[RPBE] Li at the Σ5 symmetric tilt grain boundary with [001] tilt axis and (310) GB plane in bcc Mo, 1 solute atom per 0.78 nm² (remark: only its sign in r2SCAN was checked against measurements): change in Griffith work of interfacial separation per solute atom (Rice-Wang, negative if embrittling), solute at the energetically preferred site on either fracture surface = -1.72 eV
[r2SCAN] Ga at the coincidence interface of Mo(110) with TiN(001), one solute atom per 0.84 nm², matched at 12:10 surface cells, rotated by 26.2°, TiN strained by -1.9% and -4.1% (remark: this method missed its lab check; an idealized interface, with no sites tried inside the TiN; the fracture surfaces are metastable): change in ideal work of separation per segregant atom, Rice-Wang thermodynamic model, segregant on the TiN fracture surface (negative if embrittling) = 1.71 eV, ΔW_sep (solute on the TiN fracture surface) = 0.33 J m⁻²
[r2SCAN] Sn segregant at the N-terminated Ir(111)/TiN(111) coincidence interface, 1.02 nm² of interface per solute atom, surface cell ratio 16:13, relative rotation 13.9°, residual TiN strain 0.8% / 0.8% (remark: this method missed its lab check; an idealized interface, with no sites tried inside the TiN): change in ideal work of separation per segregant atom, Rice-Wang thermodynamic model, segregant on the TiN fracture surface (negative if embrittling) = -0.69 eV, ΔW_sep (solute on the TiN fracture surface) = -0.11 J m⁻²